First-principles data

Within PBEsol, ScZr2Al (#139) is found to have a density of states within about 0.2 eV of the Fermi level of 1.015 states/eV per atom, a mean Fermi velocity of 3.296 10⁵ m/s, a shear modulus (Hill average) of 45.39 GPa, a Young's modulus (Hill average) of 116.8 GPa, an elastic constant C11 of 135.1 GPa and an elastic constant C12 of 86.20 GPa. PbSi4C (#44) (-3.6% [010] uniaxial strain) was studied in r2SCAN+SOC, where its density of states within about 0.2 eV of the Fermi level equals 0.249 states/eV per atom, its energy relative to the unstrained cell equals 11.45 meV/atom and its uniaxial stress, positive in tension equals -5.546 GPa. Pd5Pb (C2/m) was studied in PBEsol, where its density of states within about 0.2 eV of the Fermi level equals 0.666 states/eV per atom, its shear modulus (Hill average) equals 44.52 GPa, its Young's modulus (Hill average) equals 123.1 GPa, its Poisson's ratio (Hill average) equals 0.383, its longitudinal speed of sound in a polycrystal equals 4.246 km/s and its transverse speed of sound in a polycrystal equals 1.851 km/s. Within WC, Cu3Ag (#139) (cell parameters taken from Pd3Ag) is found to have a density of states within about 0.2 eV of the Fermi level of 0.310 states/eV per atom and a mean Fermi velocity of 10.89 10⁵ m/s. Within r2SCAN, Ba2PdGa (R3m) is found to have a density of states within about 0.2 eV of the Fermi level of 1.091 states/eV per atom and a mean Fermi velocity of 2.756 10⁵ m/s. CuFeSe2 (#115) was studied in LDA (remark: not the ground state), where its density of states within about 0.2 eV of the Fermi level equals 1.007 states/eV per atom, its mean Fermi velocity equals 1.937 10⁵ m/s, its spin polarisation near the Fermi level equals -33.37 % and its largest spin moment on one atom equals 2.799 μB. Within LDA, B2 VRu (#221) is found to have a density of states within about 0.2 eV of the Fermi level of 1.550 states/eV per atom and a mean Fermi velocity of 3.142 10⁵ m/s. Cd3Au2Zn (#123) was studied in HSE06, where its density of states within about 0.2 eV of the Fermi level equals 0.233 states/eV per atom. Nb3Rh (Pm-3n) (-0.5% uniaxial strain along [110]) was studied in r2SCAN, where its density of states within about 0.2 eV of the Fermi level equals 0.660 states/eV per atom, its energy relative to the unstrained cell equals 0.289 meV/atom and its uniaxial stress, positive in tension equals -1.077 GPa. AlZr2Ti (#123) was studied in N12-SX, where its density of states within about 0.2 eV of the Fermi level equals 0.774 states/eV per atom and its mean Fermi velocity equals 4.436 10⁵ m/s. Within LDA, inverse Heusler Fe2CoSi (F-43m) is found to have a density of states within about 0.2 eV of the Fermi level of 0.602 states/eV per atom, a mean Fermi velocity of 3.055 10⁵ m/s, a spin polarisation near the Fermi level of 3.21 % and a largest spin moment on one atom of 2.450 μB. Ca3InO (Pm-3m) (at 4 GPa) was studied in LDA, where its density of states within about 0.2 eV of the Fermi level equals 0.767 states/eV per atom. Co2Fe (#15) (-1.2% [010] uniaxial strain) was studied in vdW-DF2, where its density of states within about 0.2 eV of the Fermi level equals 0.975 states/eV per atom, its spin polarisation near the Fermi level equals -65.79 % and its largest spin moment on one atom equals 2.550 μB. Within LDA+SOC, ZrCuAl2 (#123) is found to have a density of states within about 0.2 eV of the Fermi level of 0.399 states/eV per atom. CaRhCoP2 (I-4m2) (+1.5% shear strain between [110] and [001]) was studied in r2SCAN+rVV10, where its density of states within about 0.2 eV of the Fermi level equals 0.448 states/eV per atom, its spin polarisation near the Fermi level equals 25.52 %, its largest spin moment on one atom equals 1.081 μB, its energy relative to the unstrained cell equals 0.941 meV/atom and its shear stress equals 1.363 GPa. Sc3Mn2Pd (#123) was studied in r2SCAN, where its density of states within about 0.2 eV of the Fermi level equals 0.983 states/eV per atom, its spin polarisation near the Fermi level equals -35.50 % and its largest spin moment on one atom equals 3.902 μB. Within HSE06, Sc2Ge (#194) is found to have a density of states within about 0.2 eV of the Fermi level of 0.980 states/eV per atom. MnRuNiAl (#216) (+1.5% [001] uniaxial strain) was studied in HSE06, where its density of states within about 0.2 eV of the Fermi level equals 0.352 states/eV per atom, its spin polarisation near the Fermi level equals 26.04 %, its largest spin moment on one atom equals 3.995 μB, its energy relative to the unstrained cell equals 1.700 meV/atom and its uniaxial stress, positive in tension equals 2.745 GPa. Within MS-B86bl, AuZn5 (#189) is found to have a density of states within about 0.2 eV of the Fermi level of 0.166 states/eV per atom. Within LAK, Y2InCu3 (#99) (cell parameters taken from Y2AgCu3) is found to have a density of states within about 0.2 eV of the Fermi level of 0.469 states/eV per atom. TiRu7 (Fm-3m) was studied in PBEsol+SOC (remark: doubtful), where its density of states within about 0.2 eV of the Fermi level equals 1.089 states/eV per atom. V2CAl (#166) was studied in SG4, where its density of states within about 0.2 eV of the Fermi level equals 0.822 states/eV per atom and its mean Fermi velocity equals 2.485 10⁵ m/s. SrBaAgBi (F-43m) (on the lattice of SrCaAgBi) was studied in PBEsol (remark: doubtful), where its density of states within about 0.2 eV of the Fermi level equals 0.078 states/eV per atom. Within LDA+U, CaRuNiO6 (#149) is found to have a density of states within about 0.2 eV of the Fermi level of 0.498 states/eV per atom, a spin polarisation near the Fermi level of 70.80 % and a largest spin moment on one atom of 1.062 μB.